First-principles data

Within DFT-r2SCAN, tetragonal Bi2Ni4Sb2Zr3 (I-42m, no. 121) is found to have a maximum longitudinal piezoelectric coefficient e33* of 0.11 C/m2, a largest longitudinal piezoelectric modulus d of 0.9 pC/N, a highest shear-mode piezoelectric charge coefficient of 1.8 pC/N, an abs(dh) of 0.0 pC/N, a highest longitudinal piezoelectric coefficient g of 4.5 mV m/N and a highest thickness coupling coefficient k_t² of 0.0 %. Within DFT-r2SCAN, MoSi2-type Ti2Pd (I4/mmm) (at 600 K) is found to have a median phonon mean free path for heat conduction of 18 nm, a median heat-carrier speed of 2.9 km s⁻¹ and a median relaxation time of heat-carrying phonons of 6.2 ps.